Calculations on Pt2CuIn (space group Fm-3m) with HSE yield a volume per atom of 15.6 Å^3/atom. With TPSS, we obtain for ScAl3Ir4 (space group Im-3m) an average DOS within approximately ±0.4 eV of the Fermi level of 0.232 states/eV per atom. Calculations on RbAgH2I4 (space group I222) with r2SCAN+D4 yield a lowest optical phonon frequency at Γ (imaginary shown as negative) of 19.13 cm^-1, a one-third of the trace of the high-frequency dielectric tensor of 3.836 and a long-wavelength refractive index n∞ averaged over polarisation directions of 1.958. With r²SCAN, we obtain for ordered Al0.5In0.5N (space group Pmn2_1) a volume per atom of 12.7 Å^3/atom. Calculations on Sr2Mg3O5 (space group Immm) (uniaxial [001] strain of +0.8%) with GGA-PBEsol yield a ΔE vs. the undeformed cell of 0.481 meV atom⁻¹ and an axial stress under uniaxial loading (tensile positive) of 1.492 GPa. Calculations on CaFe2Si2 (space group I4/mmm) (uniaxial [100] strain of +1%) with GGA-PBEsol (remark: without LO-TO splitting) yield a highest Γ-point phonon frequency of 416 cm^-1. With r²SCAN, we obtain for CsKSbF6 (space group P3m1) an average DOS within approximately ±0.2 eV of the Fermi level of 0.462 states/eV per atom, a G_VRH of 10.83 GPa, an aggregate Young's modulus Y (VRH) of 28.58 GPa, a single-crystal elastic constant C11 of 44.03 GPa, a single-crystal elastic constant C12 of 25.37 GPa and a single-crystal elastic constant C13 of 18.78 GPa. With MS0, we obtain for Cd2ScGe (space group P4/mmm) a volume per atom of 19.8 Å^3/atom. Calculations on ordered Si0.5Sn0.25Ge0.25 (space group Cc) (uniaxial [001] strain of +1%) with GGA-PBEsol (remark: without LO-TO splitting) yield a highest Γ-point phonon frequency of 473 cm^-1. Calculations on ordered Sc0.25In0.25Al0.5N (space group R-3m) ((0001) biaxial strain, ε = -2.4%) with B3LYP yield a theoretical energy band gap of 2.96 eV. With HSE, we obtain for ScCuSSe (space group P3m1) (remark: doubtful: it includes the strain energy of another functional's geometry) a heat of formation of -1.40 eV per atom. Calculations on LiLuPtSn (space group F-43m) with MACE-MPA-0 (machine-learned potential) yield a lowest optical phonon frequency at Γ (imaginary shown as negative) of 116.0 cm^-1. With HSE06+D3(BJ), we obtain for ordered In0.75Ga0.25Se0.5S0.5 (space group R3m) (pressurized to 1.5 GPa) a theoretical energy band gap of 1.54 eV. Calculations on PdMn8 (space group I4/mmm) with PET-OMat-S (machine-learned potential) yield a lowest optical phonon frequency at Γ (imaginary shown as negative) of 90.83 cm^-1. Calculations on RhNiCuGa (space group F-43m) with PET-OMat-S (machine-learned potential) yield an incompressibility of 179 GPa. Calculations on CsCl-type ScAl with vdW-DF-C09 yield an average DOS within approximately ±0.4 eV of the Fermi level of 0.500 states/eV per atom. Calculations on ordered NbW0.5Mo0.5 (space group P4mm) with HSE yield an average DOS within approximately ±0.2 eV of the Fermi level of 0.517 states/eV per atom and a Fermi-surface average of vF of 8.118 10⁵ m/s. Calculations on ordered In1.5Al0.5O3 (space group P-6m2) with PBEsol+D3(BJ) yield a theoretical minimum direct energy gap of 1.641 eV. Calculations on HgGaAlTe3Se (space group P1) with GGA-PBEsol yield a heat of formation of -0.37 eV per atom. With rVV10, we obtain for Na2HfI6 (space group R-3) (remark: doubtful) an electron effective mass m* of 1.52 m₀. Calculations on Ga3Al2N4P (space group Cm) (+2% biaxial strain in the (010) plane, other dimensions held) with PET-OMat-S (machine-learned potential) yield a ΔE vs. the undeformed cell of 11.07 meV atom⁻¹ and a mean in-plane stress (negative in compression) of 6.628 GPa. Calculations on ScHf3N2S2 (space group P3m1) with r²SCAN yield a theoretical energy band gap of 0.00 eV. Calculations on ordered Hf0.5Zr0.5SnSe4 (space group P-1) with r2SCAN+D3(BJ) yield an average distance from Hf to its 6 nearest neighbors of 2.683 Å. Calculations on ordered SnS0.5Te1.5 (space group Cm) with rVV10 yield a heat of formation of -0.10 eV per atom.